amorphous SiO2 surface with 4.1 OH groups per nm², band of the scissor of CH2 bonded to C and N (mixed with the antisymmetric deformation of CH3 bonded to C; antisymmetric deformation of CH3 bonded to N; the lower in wavenumber of 2 such; one mode per cell) at the reacting site before the step O-H* + (O)2Hf(NEtMe)2* → (O)3Hf(NEtMe)* + HNEtMe (earlier: Hf(NEtMe)4 binds at O-H and loses NEtMe as HNEtMe, then the grafted group loses NEtMe as HNEtMe to another O-H), simulation cell of 1.5 nm² / PBEsol (remark: not checked against measurements; one small patch, and a learned potential made the glass; rough, from few k-points) / infrared intensity (per cell, summed over both in-plane directions): 0.8 km/mol